First-principles data

Ga₂LaRh₂ (space group P4/nmm, tetragonal) | r2SCAN | nearest neighbours (Rh–Ga): 2.49 Å | nearest neighbours (La–Rh): 3.23 Å
Al₅CuMo₂ (space group P4/mmm, tetragonal) | r2SCAN | states at the Fermi level: 0.096 per eV per atom